Calculated properties

Task: estimate the r²SCAN+rVV10 result for a loss peak (mostly the scissor of NH2 bonded to Si) in the infrared difference spectrum (after less before, reacting groups only, field normal to the surface, 20 cm-1 line width) of the step N-H* + SiMe3Cl → N-SiMe2Cl* + CH4 on β-Si3N4(0001) surface terminated with 6.0 NH2 and 6.0 NH per nm² (1.5 nm² cell) (remark: such values missed their lab check in r2SCAN+rVV10; the product may have lower forms).
Answer: harmonic wavenumber 1528 cm-1

Q: What does HSE06 at r²SCAN's lattice give for the (N_Si + Zn_Si) complex in diamond cubic silicon (charge -1, C3v symmetry, local vibrational mode: the only one, 2-fold degenerate)?
A: The harmonic wavenumber (64-site cell, one k-point) is 643 cm-1.

Task: estimate the GGA-PBEsol result for S on Ge's site next to interstitial O in diamond-cubic Ge (Fd-3m) (at the measured lattice, charge 0, C1 symmetry, local vibrational mode: the 3rd highest of 4, mainly a stretch of Ge-S).
Answer: harmonic wavenumber (64-site cell, one k-point) 333 cm-1

Q: What does rev-vdW-DF2 give for the band of the skeletal bend at C bonded to C and three F (mixed with the skeletal bend at C bonded to C and two O; the highest in wavenumber of 4 such; one mode per cell) at the reacting site after the step OH* + CF3COOH → O2CCF3* + H2O on hydroxylated monoclinic HfO2(-111), with 2.3 terminal OH and 2.3 bridging OH per nm² (1.3 nm² cell) (remark: such values missed their lab check in r2SCAN+rVV10; the product may have lower forms)?
A: The harmonic wavenumber is 695 cm-1.